Simulation summary

a regular Si-O bond near the interface of SiO2 on the polar faces of 4H-SiC (model 3), 0.2 Å into the amorphous SiO2 from interface 1, the Si face, (0001), of 4H-SiC against SiO2, total charge 0, reaction: Si-O + HF → Si-F + H-O by HSE06 + transition-state theory with a kT/h prefactor (remark: one path at one site in one model; not checked against measurements) → log10 of the zero-point-corrected forward rate per second (at 125 °C) 2.8, log10 of the zero-point-corrected forward rate per second (at 400 °C) 7.1, log10 of the zero-point-corrected reverse rate per second (at 125 °C) -7.5, log10 of the zero-point-corrected reverse rate per second (at 400 °C) 1.1
N dangling bond (backed by two Si) near the interface of Si3N4 on GaN(1-100), 3.1 Å into the amorphous Si3N4 from interface 1, total charge 0, reaction: N• + H2 → N-H + H by r²SCAN + transition-state theory with a kT/h prefactor (remark: one path at one site in one model; not checked against measurements) → log10 of the zero-point-corrected forward rate per second (at 125 °C) 9.8, log10 of the zero-point-corrected forward rate per second (at 400 °C) 11.3, log10 of the zero-point-corrected reverse rate per second (at 125 °C) 2.3, log10 of the zero-point-corrected reverse rate per second (at 400 °C) 6.9
Si dangling bond bonded to two O atoms and one Si atom near the interface between SiO2 and Si(111), 1.4 Å into the amorphous SiO2 from interface 1, total charge -1, reaction: Si-H + H in a bond of the channel → bare Si + H2 by r²SCAN + transition-state theory with a kT/h prefactor (remark: one path at one site in one model; the bonds that change differ from those named; a lower spin state wasn't relaxed; the same calculation in HSE06 missed its lab check) → log10 of the zero-point-corrected forward rate per second (at 125 °C) -5.1, log10 of the zero-point-corrected forward rate per second (at 400 °C) 2.5
threefold-coordinated In atom (two As neighbors, one O neighbor, one dangling bond) near the HfO2/In-terminated InAs(001) interface, 0.3 Å into the InAs from interface 1, the upper cation-terminated (001) face of InAs against HfO2, total charge 0, reaction: among the atoms of In• + HF, a step that breaks As-In and F-H and forms As-H by r²SCAN+rVV10 + transition-state theory with a kT/h prefactor (remark: one path at one site in one model; a more direct path may be much lower; not checked against measurements) → log10 of the zero-point-corrected forward rate per second (at 125 °C) 9.5, log10 of the zero-point-corrected forward rate per second (at 400 °C) 11.1, log10 of the zero-point-corrected reverse rate per second (at 125 °C) 4.0, log10 of the zero-point-corrected reverse rate per second (at 400 °C) 7.9
near-interface Ga dangling bond with three N back-bonds at SiO2 on both polar faces of Al0.25Ga0.75N, 0.6 Å into the Al0.25Ga0.75N from interface 1, the metal face, (0001), of Al0.25Ga0.75N against SiO2, total charge 0, reaction: among the atoms of Ga-H + H2O, a step that breaks Ga-H and O-H and forms Ga-O and H-H by r²SCAN+rVV10 + transition-state theory with a kT/h prefactor (remark: one path at one site in one model; a more direct path may be much lower; not checked against measurements) → log10 of the zero-point-corrected forward rate per second (at 125 °C) 0.7, log10 of the zero-point-corrected forward rate per second (at 400 °C) 5.9
Si3≡Si• dangling bond near the Al2O3/Si(001) interface, 0.5 Å into the Si from interface 2, the lower (001) face of Si against Al2O3, total charge 0, reaction: Si-H + H′2 → Si-H′ + HH′ by r²SCAN+rVV10 + transition-state theory with a kT/h prefactor (remark: one path at one site in one model; the same calculation in HSE06 missed its lab check) → log10 of the zero-point-corrected forward rate per second (at 125 °C) -19.0, log10 of the zero-point-corrected forward rate per second (at 400 °C) -5.7, log10 of the zero-point-corrected reverse rate per second (at 125 °C) -17.5, log10 of the zero-point-corrected reverse rate per second (at 400 °C) -4.8
unbroken Ge-O bond near the HfO2-on-Ge(001) interface, 0.0 Å into the Ge from interface 1, the upper (001) face of Ge against HfO2, total charge 0, reaction: Ge-O + H2 → Ge-H + H-O by HSE06 + transition-state theory with a kT/h prefactor (remark: one path at one site in one model; the bonds that change differ from those named; an end point may not be fully relaxed; the path dips below its start; not checked against measurements) → log10 of the zero-point-corrected forward rate per second (at 125 °C) -7.8, log10 of the zero-point-corrected forward rate per second (at 400 °C) 0.9
an O vacancy near the interface of amorphous Al2O3 on ZnO(11-20), 2.3 Å into the ZnO from interface 1, total charge 0, reaction: the O vacancy + H2 → 2 H on its cations by HSE06 + transition-state theory with a kT/h prefactor (remark: one path at one site in one model; more than one step, with one saddle converged; not checked against measurements) → log10 of the zero-point-corrected forward rate per second (at 125 °C) 11.0, log10 of the zero-point-corrected forward rate per second (at 400 °C) 12.0, log10 of the zero-point-corrected reverse rate per second (at 125 °C) -4.9, log10 of the zero-point-corrected reverse rate per second (at 400 °C) 2.6
SiO2 on Si0.75Ge0.25(110) strained to the silicon lattice, Si dangling bond (backed by three Si, a centre of the Pb family) near the interface, 0.7 Å into the Si0.75Ge0.25 from interface 2, total charge 0, reaction: Si-H + H′2 → Si-H′ + HH′ by HISS + transition-state theory with a kT/h prefactor (remark: one path at one site in one model; the same calculation in HSE06 missed its lab check) → log10 of the zero-point-corrected forward rate per second (at 125 °C) -19.9, log10 of the zero-point-corrected forward rate per second (at 400 °C) -6.3, log10 of the zero-point-corrected reverse rate per second (at 125 °C) -19.9, log10 of the zero-point-corrected reverse rate per second (at 400 °C) -6.3
a Si dangling bond (backed by two Si and one O) near the interface of HfO2 on Si(001), 0.6 Å into the Si from interface 2, the lower (001) face of Si against HfO2, total charge 0, reaction: among the atoms of Si-F + H2O, a step that breaks Si-F, Hf-O, O-Hf, Hf-O and O-H and forms Si-O, O-Hf, O-H, Hf-F and Hf-O by RPBE + transition-state theory with a kT/h prefactor (remark: one path at one site in one model; a more direct path may be much lower; an end point may not be fully relaxed; not checked against measurements) → log10 of the zero-point-corrected forward rate per second (at 125 °C) -10.0, log10 of the zero-point-corrected forward rate per second (at 400 °C) -0.4
O vacancy in the vicinity of the a-SiO2/a-La2O3 interface, 1.2 Å into the amorphous SiO2 from interface 1, total charge 0, reaction: Si-Si + H2 → Si-H + H-Si by HISS + transition-state theory with a kT/h prefactor (remark: one path at one site in one model; may include a change elsewhere in the stack; not checked against measurements) → log10 of the zero-point-corrected forward rate per second (at 125 °C) -16.9, log10 of the zero-point-corrected forward rate per second (at 400 °C) -4.5, log10 of the zero-point-corrected reverse rate per second (at 125 °C) -23.2, log10 of the zero-point-corrected reverse rate per second (at 400 °C) -8.2
a Ga dangling bond (backed by two As and one O) near the interface of Al2O3 on cation-terminated In0.5Ga0.5As(001), 0.5 Å into the In0.5Ga0.5As from interface 2, the lower cation-terminated (001) face of In0.5Ga0.5As against Al2O3, total charge -1, reaction: Ga-H → H in one of that atom's back bonds by HISS + transition-state theory with a kT/h prefactor (remark: one path at one site in one model; the bonds that change differ from those named; not checked against measurements) → log10 of the zero-point-corrected forward rate per second (at 125 °C) -5.3, log10 of the zero-point-corrected forward rate per second (at 400 °C) 2.4, log10 of the zero-point-corrected reverse rate per second (at 125 °C) 7.9, log10 of the zero-point-corrected reverse rate per second (at 400 °C) 10.2
an O vacancy near the interface of amorphous ZrO2 on amorphous Al2O3, 1.9 Å into the amorphous Al2O3 from interface 1, total charge +2, reaction: H in the O vacancy + H on a nearby anion → the vacancy + H2 by HISS + transition-state theory with a kT/h prefactor (remark: one path at one site in one model; an end point may not be fully relaxed; the reactants have a lower arrangement; not checked against measurements) → log10 of the zero-point-corrected forward rate per second (at 125 °C) 10.0, log10 of the zero-point-corrected forward rate per second (at 400 °C) 11.4
a regular Al-O bond near the interface of Al2O3 on In-terminated InAs(001), 2.4 Å into the amorphous Al2O3 from interface 1, the upper cation-terminated (001) face of InAs against Al2O3, total charge 0, reaction: among the atoms of Al-O + H2, a step that breaks O-Al, O-Al, Al-O, Al-O, Al-O, Al-O and H-H and forms In-H, Al-O, Al-O, O-Al and O-H by HSE06 + transition-state theory with a kT/h prefactor (remark: one path at one site in one model; a more direct path may be much lower; an end point may not be fully relaxed; HSE06 and r2SCAN have different tops; not checked against measurements) → log10 of the zero-point-corrected forward rate per second (at 125 °C) 7.3, log10 of the zero-point-corrected forward rate per second (at 400 °C) 9.8, log10 of the zero-point-corrected reverse rate per second (at 125 °C) 9.2, log10 of the zero-point-corrected reverse rate per second (at 400 °C) 10.9
N dangling bond (backed by three Al) near the interface of Al2O3 on Al0.25Ga0.75N(0001), 1.1 Å into the Al0.25Ga0.75N from interface 2, the N face, (000-1), of Al0.25Ga0.75N against Al2O3, total charge 0, reaction: N-H + H′2 → N-H′ + HH′ by RPBE + transition-state theory with a kT/h prefactor (remark: one path at one site in one model; not checked against measurements) → log10 of the zero-point-corrected forward rate per second (at 125 °C) -9.0, log10 of the zero-point-corrected forward rate per second (at 400 °C) 0.2, log10 of the zero-point-corrected reverse rate per second (at 125 °C) -9.0, log10 of the zero-point-corrected reverse rate per second (at 400 °C) 0.2
near-interface trivalent germanium (two Ge back bonds, one O back bond), GeO2 on Ge(001), 0.9 Å into the Ge from interface 1, total charge 0, reaction: Ge• + HF → Ge-F + H by HISS + transition-state theory with a kT/h prefactor (remark: one path at one site in one model; a route with other bond changes is lower; the path isn't fully converged; more than one step, with one saddle converged; not checked against measurements) → log10 of the zero-point-corrected forward rate per second (at 125 °C) -7.8, log10 of the zero-point-corrected forward rate per second (at 400 °C) 0.9